We ran r2SCAN+D3(BJ) on trigonal TiMoSSe$_3$ [P3m1] and found that its ΔE$_f$ is -1.02 eV atom⁻¹.
When SrHe2TiF6 [Fm-3m] (on the lattice of CaHe2TiF6) is calculated with HSE06, the computed energy gap is 7.57 eV.
When LaGaSe2 [Pmc21] is calculated with HISS, the computed energy gap is 1.19 eV.
When tetragonal LaTiPt$_2$Zn [I-4m2] (+0.75% equibiaxial strain in (100)) is calculated with SevenNet-l3i5 (machine-learned potential), the lowest zone-center optical phonon frequency (negative if imaginary) is 50.87 1/cm.
We ran vdW-DF2 on trigonal In$_4$P$_2$AsSb [P3m1] (remark: without LO-TO splitting) and found that its maximum zone-center phonon frequency (no LO-TO splitting) is 270 1/cm.
When orthorhombic Pb$_2$Si$_5$C [Cmm2] is calculated with GGA-PBEsol, the ΔE$_f$ is 0.52 eV atom⁻¹.
We ran HSE06 on cubic CoFe$_7$ [Fm-3m] and found that its computed energy gap is 0.00 eV.
We ran HSEsol+SOC on orthorhombic Mo$_2$CSi [Pmn2$_1$] and found that its V/N is 12.4 Å^3/atom.